DFT results

Crystal & Case & Method & Remark & Lower bound on log10[r(H/Ru)/r(Si₃N₄)] at 250 °C & Lower bound on log10[r(H/Ru)/r(Si₃N₄)] at 400 °C & Lower bound on log10[r(H/Ru)/r(Si₃N₄)] at 550 °C & Upper limit of the decadic logarithm of the H-covered Ru/Si₃N₄ uptake rate ratio at 250 °C & Upper limit of the decadic logarithm of the H-covered Ru/Si₃N₄ uptake rate ratio at 400 °C & Upper limit of the decadic logarithm of the H-covered Ru/Si₃N₄ uptake rate ratio at 550 °C \\
\hline
Ru(0001), with a full layer of H in fcc hollows versus amorphous Si3N4 with 4.3 NH2 and 4.3 NH per nm² & initial uptake of MoF6 with no inhibitor, precursor partial pressure 10 Pa & transition-state theory on optB88-vdW//r2SCAN+rVV10 (no better than guessing on published processes) & r2SCAN+rVV10 missed its lab check on sticking probabilities; first steps on ideal surfaces, not a film's selectivity; one patch of a glass that a learned potential made; the limits are for a further step that takes 1 s or no time; the slab has a lower form; this approach missed its lab check on selectivity; uptake on H-covered Ru may be too low & -24.5 & -20.8 & -19.6 & -12.2 & -8.5 & -6.2 \\